Q: What does r2SCAN+rVV10 give for Cs2Dy2S6U (C2/m)?
A: The cesium 5p occupation number per atom is 6.0, the band center ε_5p − E_VBM of occupied Cs states is -8.93 eV, the dysprosium 5d occupation number per atom is 1.8, the uranium 6d occupation number per atom is 2.3, the uranium 5f occupation number per atom is 2.8 and the band center ε_5f − E_VBM of occupied U states is -0.70 eV.

Q: What does r2SCAN give for La2Nb2Ge2N (I4/mmm)?
A: The shear modulus of elasticity is 58.3 GPa, the Young's modulus of elasticity is 147 GPa, the Poisson ratio (ν) is 0.26, the density is 7.06 g/cm^3, the hydrostatic bulk modulus is 99.5 GPa and the elastic anisotropy (universal index) is 0.35.

Task: estimate the r2SCAN+rVV10 result for Ba2Sr2BiSbO (I4mm).
Answer: bulk modulus 41 GPa

Task: estimate the r2SCAN result for K2NiF4-type F4K2Mg.
Answer: Mg NQCC (absolute value) 1.11 MHz and frequency of the uppermost Mg NQR line 0.333 MHz

Q: What does r2SCAN give for AsIr4La2Sb3 (P-4m2)?
A: The Ir–As nearest-neighbor distance is 2.54 Å, the Ir–Sb nearest-neighbor distance is 2.54 Å and the La–Sb nearest-neighbor distance is 3.40 Å.

Task: estimate the HSE06 result for AgTe4Y5 (I4/m).
Answer: computed band-gap energy 0.00 eV

Q: What does HSE06 give for AgO6RhSr2 (P2_1/c)?
A: The computed spin-resolved band gap (one channel) is 3.28 eV.

Q: What does r2SCAN give for Mn2Si (I4/mmm)?
A: The interband ε_2 at 3 eV is 20 and the interband ε_2 at 5 eV is 8.3.